We ran SevenNet-l3i5+D3(BJ) (machine-learned potential) on neutral interstitial Sb (Sb_i) in Bi3Sb3Te4Se2 (space group P3m1) (36 atoms per supercell, pure elements as reference) and found that its ΔEf is 1.1 eV.
We ran r²SCAN on a neutral H interstitial in TiTaRu2 (space group Fm-3m) (32-atom cell, from the pure elements) (remark: doubtful: it includes the strain energy of another functional's geometry) and found that its ΔEf is 0.3 eV.
We ran AM05 on a neutral vacant Nb site (VNb) in MoNb2TiSi8 (space group C222) (24 atoms per supercell, pure elements as reference) (remark: doubtful: it includes the strain energy of another functional's geometry) and found that its ΔEf is 3.5 eV.
We ran SCAN on a neutral Mo vacancy in W3Mo2Si10 (space group C2/m) (30-atom cell, from the pure elements) (remark: doubtful: it includes the strain energy of another functional's geometry) and found that its ΔEf is 3.9 eV.
When a neutral vacant C site (VC) (4-fold site) in Al6C3N2 (space group R-3m) (33 atoms per supercell, pure elements as reference) is calculated with SevenNet-l3i5 (machine-learned potential), the ΔEf is 1.8 eV.
We ran MACE-MPA-0 (machine-learned potential) on a neutral B interstitial in beta-V2N (space group P-31m) (27-atom cell, N-rich) and found that its ΔEf is 0.7 eV.
When neutral interstitial S (S_i) in rock-salt PbS (32-atom supercell, Pb-rich conditions) is calculated with GGA-PBE, the ΔEf is 2.9 eV.
We ran r2SCAN+rVV10 on a neutral vacant Nb site (VNb) in TaNb2ZrSi8 (space group C222) (36 atoms per supercell, pure elements as reference) (remark: doubtful: it includes the strain energy of another functional's geometry) and found that its ΔEf is 4.2 eV.
When a neutral vacant Nb site (VNb) in WC-type NbN (space group P-6m2) (36-atom supercell, N-rich conditions) is calculated with r²SCAN, the ΔEf is 1.1 eV.
When a neutral vacant O site (VO) (site 2 of 4) in Ti3ZrO8 (space group P2/m) (48 atoms per supercell, pure elements as reference) is calculated with GGA-PBEsol, the ΔEf is 4.7 eV.
When a neutral Ge vacancy in Ge2Sc2Te5 (space group P-3m1) (36-atom cell, from the pure elements) is calculated with vdW-DF-C09 (remark: doubtful: it includes the strain energy of another functional's geometry), the ΔEf is 0.6 eV.
We ran PET-OMat-S (machine-learned potential) on a neutral Y antisite on the Ta site (YTa) in M'-type TaYO4 (24 atoms per supercell, pure elements as reference) and found that its ΔEf is 3.9 eV.